Simulation summary

Compound, Space group, Theory, Calculated band gap [eV]
GaCl3, "P-1, No. 2", evGW@r2SCAN, 8.31